First-principles data

[PBEsol] c-BAs, (001) in-plane biaxial strain of +3%: density = 5.012 g/cc, mean nearest-neighbor separation = 2.098 Å, d_min(As–first shell) = 2.098 Å, first-shell As bond distance (max.) = 2.098 Å, strain component in the direction normal to (001) = -1.599 %; vs experiment: unstrained BAs (F-43m): density = 5.22 g/cm³
[MS2] zinc-blende BeSe (F-43m): hole effective mass (harmonic mean over directions) = 0.387 m₀